{"formula": "tetragonal Cl2I2K2Mg", "sg": "#139", "case": "under 1.5 GPa pressure", "xc": "DFT-r2SCAN", "incompressibility [GPa]": 28}
{"formula": "orthorhombic CdMnPdTi", "sg": "#47", "xc": "PET-OMat-S (machine-learned potential)", "remark": "doubtful: it relaxed to a cell whose proportions differ from the given one's by over 8%", "incompressibility [GPa]": 88}
{"formula": "Hg2MgSTe2", "sg": "I-4m2", "xc": "PET-MAD-S 1.6 (machine-learned potential)", "incompressibility [GPa]": 41}
{"formula": "Na2TlBr3", "sg": "Immm", "xc": "DFT-PBEsol", "incompressibility [GPa]": 21}
{"formula": "tetragonal Al2GeS", "sg": "#122", "xc": "MACE-MPA-0 (machine-learned potential)", "incompressibility [GPa]": 71}
{"formula": "tetragonal HfInRuSc", "sg": "#99", "xc": "PET-MAD-S 1.6 (machine-learned potential)", "remark": "doubtful: it relaxed to a cell whose proportions differ from the given one's by over 8%", "incompressibility [GPa]": 92}
{"formula": "BaSrCa2Se8", "sg": "P422", "xc": "SevenNet-l3i5 (machine-learned potential)", "incompressibility [GPa]": 38}
{"formula": "RbTlSc2Se4", "sg": "P-6m2", "case": "on the lattice of RbTlSc2S4", "xc": "GAM", "incompressibility [GPa]": 65}
{"formula": "trigonal AgLi3Lu4Se8", "sg": "#164", "xc": "PET-OMAD-S (machine-learned potential)", "incompressibility [GPa]": 52}
{"formula": "tetragonal BrLiO2", "sg": "#138", "case": "in the LiO2Cl lattice", "xc": "SevenNet-l3i5+D3(BJ) (machine-learned potential)", "incompressibility [GPa]": 46}
{"formula": "monoclinic Co2O8Ti3", "sg": "#12", "xc": "SevenNet-l3i5 (machine-learned potential)", "incompressibility [GPa]": 132}
{"formula": "hexagonal scandium tribromide", "sg": "#176", "xc": "DFT-PBEsol", "incompressibility [GPa]": 9}
{"formula": "orthorhombic AsB4PSb2", "sg": "#38", "case": "under 1 GPa pressure", "xc": "DFT-r2SCAN", "incompressibility [GPa]": 129}
{"formula": "tetragonal GaMnNi6", "sg": "#123", "xc": "SevenNet-0 (machine-learned potential)", "incompressibility [GPa]": 149}
{"formula": "monoclinic Ge4In4STe3", "sg": "#6", "xc": "PET-OMat-S+D3(BJ) (machine-learned potential)", "incompressibility [GPa]": 30}
{"formula": "tetragonal LaRhSi2Tl4", "sg": "#123", "xc": "DFT-HSE06", "incompressibility [GPa]": 66}
{"formula": "rhombohedral BiLiO6Sc2", "sg": "#146", "case": "12% unlike-species pairs, R3 ordering", "xc": "MACE-MPA-0 (machine-learned potential)", "incompressibility [GPa]": 86}
{"formula": "tetragonal HgK2Se4Si", "sg": "#121", "xc": "DFT-HSE06", "incompressibility [GPa]": 22}
{"formula": "rhombohedral Cd4Hg3S6Se", "sg": "#160", "xc": "PET-MAD-S 1.6 (machine-learned potential)", "incompressibility [GPa]": 56}
{"formula": "Fe2Co", "sg": "I4/mmm", "xc": "DFT-PBEsol", "incompressibility [GPa]": 218}
{"formula": "trigonal Bi2P2ScTi3", "sg": "#156", "xc": "PET-MAD-S 1.6 (machine-learned potential)", "incompressibility [GPa]": 96}
{"formula": "tetragonal AlMnNi5", "sg": "#123", "xc": "DFT-r2SCAN", "remark": "not the ground state; doubtful", "incompressibility [GPa]": 155}
{"formula": "tetragonal GeNiSn2Sr", "sg": "#107", "xc": "HISS", "incompressibility [GPa]": 73}
{"formula": "rhombohedral Al6GaP6Sb", "sg": "#160", "xc": "PET-OMAD-S (machine-learned potential)", "incompressibility [GPa]": 76}